Calculated properties

Within r2SCAN+rVV10, Cu/Cu(2 ML)/Pt(111) (single adatom, pseudomorphic film) (remark: not checked against measurements; it's partly embedded in the top layer; the slab's magnetism may be an artefact; the added element's arrangement is assumed) is found to have an adatom migration barrier for hopping in the most favourable direction of 0.199 eV and an exchange-mechanism migration barrier of the adatom at the surface of 0.093 eV.

Within r2SCAN on HSE06 geometries, the Ga-Zr pair (Ga_Al–Zr_Al) in Al1 N1 (charge 0, spin 1/2, about Cs symmetry, nucleus: Al with 4 N at 1.85 to 1.90 Å, 3.25 Å from the atom with the most spin, mean of 2 alike) is found to have a quadrupole coupling constant CQ(²⁷Al) of 2.30 MHz and a local spin population from Voronoi analysis of 0.009 electrons.

Within HSE06 on r2SCAN geometries, Na interstitial at the C-core 90° Shockley partial dislocation in C1 Si1 (space group F4̄3m) (Burgers vector 1/6⟨112⟩, line along ⟨110⟩, glide plane (111), core structure: glide set, with the double-period reconstruction, one defect per 12.3 Å of line) (remark: the same calculation in r2SCAN missed its lab check in Si) is found to have a dislocation binding energy of the defect with charge +1, positive if attractive of 3.31 eV.

Within rev-vdW-DF2, the transition state for H diffusion into Ru(101̄1) (H areal density 1.5 nm⁻², path endpoints: lowest-energy sites on the surface and up to 2.15 Å below it) is found to have a h_H above the clean-surface top atomic plane of -1.34 angstrom, a r(H–nearest Ru) of 1.65 angstrom and a QTAIM charge of H of -0.18 e.

an O vacancy near the interface of amorphous Al2O3 on monolayer MoS2 (4.4 Å into the amorphous Al2O3 from interface 1, at a site bonded to 3 Al) was studied in TASK (remark: one site in one model; one charge is only metastable; includes a wider rearrangement of the stack; not converged with the cell's size; a lower structure may be missing; the same calculation in HSE06 missed its lab check), where its (+2/+1) charge transition level above the VBM of monolayer MoS₂ equals 2.66 eV and its (+2/0) charge transition level above the VBM of monolayer MoS₂ equals 2.61 eV.

Within r2SCAN on r2SCAN+rVV10 geometries, a P atom (bonded to 3 H, and to Ga of the surface) of intact adsorbed PH3 on clean GaAs(110) (surface concentration Γ = 0.74 nm⁻²) is found to have a Bader charge on P in the ground state of 1.48 e, a Bader charge on core-ionised P, counting the hole's positive charge of 0.21 e and a core-hole-induced increase in the adsorbate's Bader electron count (overestimates CT) of 0.41.

Within vdW-DF2, CoCp(CO)2 adsorbed on Ir(111), with a quarter layer of O in fcc hollows (2×2) (associative (non-dissociative) adsorption at 0.98 nm⁻²) (remark: at best metastable, as a reacted form is lower in r2SCAN+rVV10; a bond of the surface opens) is found to have a minimum C-Ir distance between adsorbate C and surface Ir of 2.00 angstrom.

Within DFT (r2SCAN), a Ga atom (bonded to 4 O; 3.61 Å from the defect) at an O vacancy holding one H (charge +1; as H on metal; the missing O was bonded to 4 Zn; nearest metals Zn at 1.9 Å, Zn at 2.0 Å, Zn at 2.0 Å, Zn at 2.4 Å and Zn at 3.1 Å) in gallium zinc oxide (amorphous, 1 Ga per 5 Zn) (remark: not checked against measurements; a learned potential made the glass; without the cell's charged background, about 0.2 eV higher per unit of positive charge; with the core hole its sign may differ) is found to have a ΔEB(Ga 1s, initial state) with respect to the pristine-film Ga average of 0.20 eV and a defect-induced initial-state shift in the Ga 1s binding energy of the same atom of -0.09 eV.

Within hybrid DFT (HSE06), C at the Al position (C_Al) in α-Al₂O₃ (overall spin moment 0 μB when the defect charge is +1, 1 μB when it is 0) (remark: such values missed their lab check) is found to have a relaxation energy in charge state +1, from the equilibrium geometry of charge state 0 of 2.15 eV, a Huang-Rhys parameter for charge state +1, from the relaxed geometry of charge state 0 of 25, a ħΩ (charge +1, +1/0 configuration coordinate) of 83 meV, a relaxation energy in charge state 0, from the equilibrium geometry of charge state +1 of 1.83 eV, a Huang-Rhys parameter for charge state 0, from the relaxed geometry of charge state +1 of 22 and a ħΩ (charge 0, +1/0 configuration coordinate) of 77 meV.

Within RPBE//r2SCAN+rVV10, the etch step H2O2(g) → H2O (near the surface, with no covalent bond to it) + O (on the site's neighbour Si and a further Si), with the surface's Si-Si parted (the first reaction of H2O2 near the Si-Si back bond of (*Si)2(*SiH)SiH; biaxially strained by +2%) on Si(100)-(2×1), with one H on each dimer atom (1.23 nm² cell) (remark: r2SCAN+rVV10 missed its lab check on barriers; another bond may react more easily) is found to have an energy barrier from the adsorbed reactants to the transition state of 0.79 eV, a TS energy relative to isolated reactants of 0.89 eV, a reverse activation energy of 5.04 eV and an overall barrier height (largest energy of any state relative to any preceding state) of 0.89 eV.

atomic H adsorbed on Si-terminated C54-TiSi2(111) precovered with 6.6 I per nm² (surface cell area 1.36 nm²) was studied in optB88-vdW//rev-vdW-DF2 (remark: the same calculation in rev-vdW-DF2 missed its lab check on clean surfaces; the surface itself rearranges), where its E_f [reference species: H₂(g)] equals -0.05 eV and its change in E_ads with respect to the pristine surface (positive = less strongly bound) equals 0.20 eV.

NiCl₂(ad) → NiCl(ad) + Cl(ad) on Al/Ni-terminated NiAl(110) precovered with C₂H₅ at 5.3 × 10¹⁴ cm⁻² (surface cell area 0.94 nm²) was studied in harmonic transition-state theory on RPBE//rev-vdW-DF2 (remark: an adsorbed state may be short-lived; the layer rearranges into a lower form than its reference; the layer has a lower arrangement that the search missed; the saddle has no imaginary mode on a rigid slab; counts from the reactant's rearranged layer; the top may be too high, as its layer is in a higher form than the reactant's), where its log10 kb (s⁻¹ per site, unit coverages) at 300 °C equals 0.2.

Experimentally, K1 O3 Ta1 (Pm-3m) has a = 3.989 Å (perovskite). Within DFT (PBEsol), K1 O3 Ta1 (space group Pm3̄m) (cubic ABX3 perovskite lattice) is found to have an a-axis lattice constant of 3.987 angstrom.

the aqueous [WOF(OH)₄]²⁻ ion (octahedral, S = 1/2) was studied in B3LYP-D4/C-PCM with 12 explicit outer waters, where its ⟨d(W–F)⟩ equals 2.165 angstrom, its mean distance from tungsten to its oxo oxygen atoms equals 1.745 angstrom, its mean W–O(hydroxo) distance equals 2.032 angstrom, its H-bond count with outer waters (solute as donor) equals 3 and its number of hydrogen bonds accepted from outer-sphere water molecules equals 9.

the gas-phase dissociative electron attachment e⁻ + MoCpCl(CO) → MoCl(CO) + Cp⁻ was studied in CCSD(T)//ωB97X-D3(BJ) (remark: not checked against measurements; some of this molecule's thresholds have a large triples correction), where its thermochemical threshold Eth(0 K) equals 2.15 eV.

gaseous Ti(MeCp)H3⁺ (doublet, rearranged, cation of: trihydrido(methylcyclopentadienyl)titanium) was studied in ωB97X-D3(BJ), where its minimum Ti-C distance equals 2.343 angstrom and its minimum Ti-H distance equals 1.691 angstrom.